Computed values

* Be₃Au/a-HfO₂ interface: r2SCAN meta-GGA (remark: a learned potential made the glass; this method failed a lab check: effective work function on HfO₂) WF_eff 3.578 eV
* BePd–4H-SiC(0001) interface: r2SCAN with HSE06 band edges (remark: this method failed its lab check) n-type Schottky barrier height 1.64 eV, p-type Schottky barrier height 1.49 eV
* TiSi₂–Si(111) interface, with S segregation: r2SCAN meta-GGA specific interface energy γ_i 1.05 J m-2
* P63/mmc C(0001) on P63mc CdS(0001)A: r2SCAN+rVV10 with HSE06 band edges (remark: this method failed a lab check: a barrier's change between two metals on one substrate) n-type Schottky barrier height 0.77 eV, p-type Schottky barrier height 1.42 eV
* Bi₃Fe/a-HfO₂ interface: r2SCAN with HSE06 band edges (remark: a learned potential made the glass; doubtful) p-type Schottky barrier height 3.503 eV
* a-B₂Hf₂O₇–GaN interface: r2SCAN with hybrid band edges (remark: a learned potential made the glass; this method failed a lab check: barrier for electrons) conduction band discontinuity ΔE_c (positive if higher in B₂Hf₂O₇) 2.795 eV
* F-43m AlAs(100) on Cmc21 SrBi2Ta2O9(100): r2SCAN+rVV10 with HSE06 band edges valence band discontinuity ΔE_v (positive if higher in AlAs) 2.62 eV, conduction band discontinuity ΔE_c (positive if higher in AlAs) 0.87 eV
* cubic BP(110)/cubic YNiBi(110): r2SCAN+rVV10 work per unit area to separate the interface into two free surfaces 2.06 J m-2, shortest nearest-neighbour distance across the interface 2.15 angstrom, potential step due to the interface dipole 1.72 eV